DFT results

bare (0001)-oriented ruthenium surface, C atom (in C6H6N; bonded to H and 2 C, and to Ru of the surface; C-C 1.43 to 1.44 Å, C-surface Ru 2.49 Å; one of 2 alike) of the adsorbed product of the step aniline → NHPh* + H* (aniline dissociates at a bond to H), surface coverage 0.99 nm⁻²
functional: r²SCAN on r²SCAN+rVV10 geometries
remark: the product may have lower forms
Bader charge of C (ground state): -0.14 e
Bader charge of C (with the core hole, counting its charge): -1.22 e
adsorbate's gain of Bader electrons with the core hole (which overstates the charge transfer): 0.85

gas-phase ion-pair formation e⁻ + Zr(iPr)(OMe)3 → Zr(iPr)(OMe)2⁺ (rearranged) + OCH3⁻ + e⁻
functional: B2GP-PLYP-D3(BJ)//ωB97X-D3(BJ)
remark: not checked against measurements
thermochemical threshold energy at 0 K: 9.04 eV

O-deficient, N-doped tetragonal ZrO2 (P42/nmc) with 3.12% N on anion sites and 1.56% compensating vacancies on O sites, no external stress, supercell composition Zr32O61N2
functional: r²SCAN+rVV10
remark: not checked against measurements
mean optical permittivity: 5.22

silicon, O at an interstitial site
functional: hybrid DFT (HSE06)
distance from the O atom to its nearest neighbour, Si (charge 0): 1.63 Å

Si3Ge (P-4m2) with P on 12.5% of the Ge sites (1.5×10²¹ cm⁻³), ordered alloy, periodic array of neutral dopants, at the undoped r2SCAN lattice, no spin-orbit coupling
functional: DFT (r2SCAN)
remark: not checked against measurements
number of free electrons per dopant: 1

α-quartz silica, substitutional Be impurity at the Si site, charge -1, spin 1/2, about C1 symmetry, nucleus: Si with 4 O at 1.61 to 1.62 Å, 1.61 Å from the atom with the most spin
functional: r²SCAN on HSE06 geometries
remark: the isotropic part lacks core polarization
isotropic ²⁹Si hyperfine coupling a: 21.4 MHz
axial ²⁹Si hyperfine coupling b (A∥ = a + 2b): 0.90 MHz

Sb on Sn's site in free-standing monolayer 1T-SnS2
functional: hybrid DFT (HSE06)
remark: a lower bound, as the guest's own compounds aren't counted; not checked against measurements
formation energy when neutral (Sn-rich, with Sb from solid Sb): 1.28 eV
formation energy when neutral (S-rich, with Sb from solid Sb): -0.08 eV

β-ZrF4 (100) facet, reaction Zr(CH3)* + F* + Al(CH3)3(g) → Zr(CH3)2* + AlF(CH3)2(g) at a top Zr atom (originally bonded to 6 F), surface unit cell of 1.54 nm²
functional: RPBE//r²SCAN+rVV10
remark: not checked against measurements
reaction energy of the ligand's uptake: 0.60 eV

the reaction Ti(N(CH3)2)3(Cp)* → Ti(cyclo[CCHCHCHCH])(N(CH3)2)3* + H* on Al-terminated γ-TiAl(110)
functional: harmonic transition-state theory on r²SCAN+rVV10//rev-vdW-DF2
remark: the same calculation in rev-vdW-DF2 missed its lab check on barriers; the energy of spin polarization is rev-vdW-DF2's; the slab's lower magnetic state isn't used
log10 of the forward rate constant in s⁻¹ (200 °C): 1.6
log10 of the forward rate constant in s⁻¹ (300 °C): 3.5
log10 of the forward rate constant in s⁻¹ (400 °C): 4.9
log10 of the backward rate constant in s⁻¹ (300 °C, per site at unit coverages): -1.6
log10 of the reaction probability per collision from the gas (300 °C): -7.5

unsupported (100) nanosheet comprising 6 cationic layers of orthorhombic Pca21-ZrO2, P ∥ c, 1 × (O → 2 Cl) per face, 26 Å² cell
functional: r²SCAN+rVV10
remark: the same calculation in HSE06 missed its lab check; the k-mesh can miss a band edge
ionisation energy (from the bulk band edge, mean of both faces): 8.54 eV

OH-terminated amorphous Ta2O5 (4.7 OH nm⁻²), reaction O-[C3H9Si]* + Ru(EtCp)2 → O-Ru(EtCp)* + [C3H9Si]EtCp (Ru(EtCp)2 = bis(ethylcyclopentadienyl)ruthenium) at a full inhibitor layer of (dimethylamino)trimethylsilane (bound by SiMe3(NMe2) + H* → SiC3H9* + C2H7N; 3.9 per nm²), less one molecule per cell,, 1.27 nm² surface unit cell
functional: optB88-vdW//r²SCAN+rVV10
remark: not checked against measurements; a higher saddle may lie on the way; crowded by its periodic images; from a constrained structure, not a true saddle; one patch of a glass that a learned potential made; the slab has a lower form
activation barrier (from the adsorbed state): 3.08 eV

amorphous In-Ga oxide (In:Ga = 1:1), O atom (bonded to 1 In and 2 Ga; 3.40 Å from the defect) at an O vacancy holding two H (charge 0; as two H on metals; the missing O was bonded to 2 In and 1 Ga; nearest metals Ga at 1.9 Å, In at 2.1 Å, In at 2.2 Å, Ga at 3.6 Å and In at 3.7 Å)
functional: LAK on r²SCAN geometries
remark: such values missed their lab check; a learned potential made the glass
quadrupole coupling C_Q of ¹⁷O: 5.03 MHz

Si at the Σ5 (310)[001] symmetric tilt grain boundary in fcc Rh, substituting on the most compressed Rh site, one solute atom per 0.91 nm²
functional: DFT (r2SCAN)
remark: this method missed its lab check
segregation energy from a substitutional site in bulk Rh (negative if bound): -0.09 eV

SiI3* dissociation into SiI2* + I* on ScSi(010) (Sc/Si termination, c < a < b setting)
functional: rev-vdW-DF2
remark: this method missed its lab check; the program warned about an electronic state; the saddle is mainly another motion than the bond's breaking; a reactant or product has no intact minimum; further bonds break past the saddle
activation barrier from the adsorbed reactant: 0.26 eV

OH adsorbed on hydroxylated β-Ga2O3(010), with 5.8 terminal OH and 5.8 bridging OH per nm², intact molecule, surface coverage 0.73 nm^-2
functional: r²SCAN+rVV10
remark: not checked against measurements
adsorption energy (negative if bound): -1.10 eV

Ti5Si3 in P63/mcm, Ti-Si divacancy
functional: DFT (PBEsol)
remark: the same calculation in r2SCAN missed its lab check on diffusion in compounds
effective formation energy (stoichiometric crystal at 300 °C): 4.52 eV

surface reaction AlH2(acac)(ads) → AlH2(ads) + acac(ads) on Al/Ir-terminated IrAl(110), acac: acetylacetonate
functional: optB88-vdW//rev-vdW-DF2
remark: this method puts whole depositions too far uphill; a bond is so stretched that an adsorbate may be little more than its pieces
reaction energy (each species adsorbed separately): 1.45 eV

Ta4Cl16F4(s), crystalline molecular solid, I-4 symmetry, primitive-cell Z = 1
functional: r²SCAN+rVV10//rev-vdW-DF2
remark: the same calculation in rev-vdW-DF2 missed its lab check on differences between like compounds; melting and decomposition are ignored
log10 of the vapor pressure in Pa (25 °C): -2.3
log10 of the vapor pressure in Pa (50 °C): -1.0
log10 of the vapor pressure in Pa (100 °C): 1.1
log10 of the vapor pressure in Pa (150 °C): 2.7
sublimation temperature at a vapor pressure of 1 Torr: 402 K

3C-silicon carbide, substitutional Ti impurity at the C site, defect charge +2, off-center Ti resembling an interstitial next to a vacancy, scattering by free carriers excluded, 1e20 defects per cm³
functional: PBEsol (partly with r²SCAN force constants) + T-matrix and Boltzmann transport
remark: the same calculation in r2SCAN missed its lab check on dopants that give free carriers; the defect's scattering is probably a little low; may not be converged in the phonon mesh; from a small supercell, whose images affect the defect strongly
lattice thermal conductivity at 300 K (free paths limited by boundaries to 20 nm): 23.8 W/(m K)
lattice thermal conductivity at 300 K (free paths limited by boundaries to 100 nm): 44.1 W/(m K)
lattice thermal conductivity at 300 K (free paths limited by boundaries to 1000 nm): 72.2 W/(m K)

gaseous HfCl2(NH3), name: amminedichlorohafnium
functional: binary-encounter-Bethe (BEB) theory on Hartree-Fock orbitals with an ωB97M-V threshold
remark: not checked against measurements; Hartree-Fock's electronic state may differ from DFT's; spin-contaminated
peak total electron-impact ionization cross section: 14.9 Å²
electron energy at the peak of the ionization cross section: 64 eV

ZB GaN containing 16.7% scandium (cation basis), zero external stress, random alloy modelled by one Ga40Sc8N48 SQS
functional: HSE06 on r²SCAN+rVV10 geometries
remark: not checked against measurements
energy relative to the wurtzite phase: 23.3 meV per formula unit

wurtzite Al0.67Sc0.33N co-doped with Mg on 2.08% of cation sites and O on 2.08% of anion sites, stress-free, Al31Sc16MgN47O SQS supercell, one configuration, monodomain
functional: r²SCAN+rVV10
remark: not checked against measurements
piezoelectric constant e33: 2.65 C/m²
piezoelectric constant e31: -0.78 C/m²
piezoelectric constant e15: -0.24 C/m²
piezoelectric constant e31,f of a clamped film: -2.57 C/m²

polar orthorhombic Hf0.5Zr0.5O2 with Ti substituting for 9.38% of the cations, zero external stress, random alloy modelled by one Zr15Hf14Ti3O64 SQS
functional: r²SCAN+rVV10
volume per cation site: 33.18 Å³
mean polar displacement of the anions from their fluorite sites: 0.269 Å

amorphous 3:1:1 indium-gallium-zinc oxide, In atom (bonded to 6 O; 3.68 Å from the defect) at interstitial H (charge -1; as a hydroxyl; nearest metals In at 2.5 Å, In at 2.6 Å, In at 2.7 Å, Zn at 2.8 Å and In at 2.8 Å)
functional: LAK on r²SCAN geometries
remark: such values missed their lab check, which had only other elements; a learned potential made the glass; metals trap two of the electrons, and in HSE06 such forms are almost never as stable as charge +1; includes a lasting rearrangement of the glass
quadrupole coupling C_Q of ¹¹⁵In: 94 MHz

aqueous [B(HPO4)(OH)2]⁻ ion, trigonal planar, singlet, ligand bound by 1 phosphoryl O, protonated at phosphoryl O; ligand, in any protonation state: phosphate
functional: B3LYP-D4/C-PCM with 12 explicit outer waters
mean bond length from B to the ligand's phosphoryl O: 1.392 Å
mean bond length from B to hydroxide: 1.361 Å
number of hydrogen bonds donated to the outer waters: 2
number of hydrogen bonds accepted from the outer waters: 7

H interstitial near the nitrided SiO2/4H-SiC interface on the polar faces, 2.1 Å into the 4H-SiC from interface 2, the C face, (000-1), of 4H-SiC against nitrided SiO2, bonded to 1 C at charge +1, bonded to 1 C at charge -1
functional: hybrid DFT (HSE06)
remark: one site in one model; shallow levels aren't counted
stable charge with the Fermi level at the VBM of 4H-SiC: 1 e
stable charge with the Fermi level at the CBM of 4H-SiC: -1 e

B-doped layered hexagonal AlN (16.7% of cation sites, layers held flat), -1% biaxial strain relative to the wurtzite phase's (0001) plane, one Al40B8N48 SQS cell
functional: r²SCAN+rVV10
remark: not checked against measurements
energy relative to the wurtzite film: 402.7 meV per formula unit

the aqueous oxidation of the Ge-Ge bond of GeH(OH)2-GeH3 (a cluster model of germanium) by H2O2, 3 further explicit waters, etchant at 1 mol/L, multistep oxidation
functional: LC-ωPBE-D3(BJ)/SMD//B3LYP-D4
remark: this method missed its lab check; a lower path may exist; ωB97M-V's barriers for Ge and SiGe are far above those from measured etch rates
Gibbs energy barrier at 25 °C (largest rise from the reactants or any minimum reached first): 162.3 kJ/mol
log10 of the Eyring rate per bond in s⁻¹ (25 °C, 1 mol/L of etchant): -15.6

O-deficient site (V_O) with added H close to the a-HfO2/a-InGaZnO4 interface, 1.1 Å from interface 1 on the amorphous HfO2 side
functional: hybrid DFT (HSE06)
remark: one site in one model; includes a wider rearrangement of the stack; not checked against measurements
binding energy (positive if bound) relative to a free H atom (charge +1 before and after): 4.23 eV

amorphous form of InGaZnO4, In atom (neighbours O at 2.07, 2.09, 2.18, 2.23 and 2.59 Å; H at 1.83 Å; nearest metal Ga at 3.11 Å; 1.83 Å from the defect) at interstitial H (charge -1; as H on metal; nearest metals In at 1.8 Å, Zn at 2.0 Å, In at 2.2 Å, In at 2.7 Å and Zn at 2.8 Å)
functional: LAK ΔSCF on r²SCAN geometries
remark: not checked against measurements; a learned potential made the glass; usually not the lowest form at this charge; without the cell's charged background, about 0.2 eV higher per unit of positive charge
core-level In 3d binding-energy shift (relative to its element's mean in the defect-free film): -0.49 eV

amorphous Ga-Zn mixed oxide with a molar Ga-to-Zn ratio of 1:2, Zn atom (neighbours O at 1.88, 1.91 and 1.92 Å; nearest metal Zn at 2.79 Å; 2.1 Å from the defect) at an O vacancy (charge +1; the missing O was bonded to 1 Ga and 3 Zn; nearest metals Zn at 2.0 Å, Zn at 2.1 Å, Zn at 2.3 Å, Zn at 3.0 Å and Ga at 3.0 Å)
functional: DFT (r2SCAN)
remark: a learned potential made the glass; this form is never the stable one in HSE06
net s spin on the atom (in its PAW sphere): 0.011 electrons
net p spin on the atom (in its PAW sphere): 0.027 electrons
net d spin on the atom (in its PAW sphere): 0.024 electrons

Cu (111), bare, reaction CHO2* → H* + CO2 at a full inhibitor layer of HCOOH (bound by HCOOH → CHO2* + ½ H2; 6.7 per nm²), 1.48 nm² surface unit cell
functional: transition-state theory on optB88-vdW//r²SCAN+rVV10
remark: r2SCAN+rVV10 missed its lab check on layers' densities and losses; a higher saddle may lie on the way; other bonds change too
log10 of the net rate per site in s⁻¹, ignoring competing reactions (150 °C): 4.6
log10 of the net rate per site in s⁻¹, ignoring competing reactions (250 °C): 6.3
log10 of the net rate per site in s⁻¹, ignoring competing reactions (350 °C): 7.5
log10 of the net rate per site in s⁻¹, ignoring competing reactions (450 °C): 8.4